Simulation summary

TaSnS2Se2 (P-3m1), neutral Ta vacancy, 24-atom cell by r²SCAN+D3(BJ) → average outward movement of the atoms coordinating the defect site -0.037 Å, largest host-atom relaxation distance 0.101 Å
KFeAs (P4/nmm) by r2SCAN → average DOS within approximately ±0.4 eV of the Fermi level 0.741 states/eV per atom, spin polarization near E_F -14.30 %, largest single-site spin moment (m_max) 1.977 Bohr magnetons